| crystal | system | theory | remark | result |
|---|---|---|---|---|
| gaseous InMe2(NC4H8) | name: dimethyl(pyrrolidino)indium | G0W0@ωB97X-D3(BJ)//ωB97X-D3(BJ) | not checked against measurements | EB of occupied level 8 (numbered from the HOMO, degenerate levels grouped) 13.7 eV; EB of occupied level 9 (numbered from the HOMO, degenerate levels grouped) 14.5 eV; EB of occupied level 10 (numbered from the HOMO, degenerate levels grouped) 15.6 eV; EB of occupied level 11 (numbered from the HOMO, degenerate levels grouped) 16.3 eV; EB of occupied level 12 (numbered from the HOMO, degenerate levels grouped) 18.6 eV; EB of occupied level 13 (numbered from the HOMO, degenerate levels grouped) 18.8 eV |
| gaseous AsH2(vinyl) | name: vinylarsine | G0W0@ωB97X-D3(BJ)//ωB97X-D3(BJ) | not checked against measurements | EB of occupied level 8 (numbered from the HOMO, degenerate levels grouped) 20.7 eV; EB of occupied level 9 (numbered from the HOMO, degenerate levels grouped) 24.6 eV |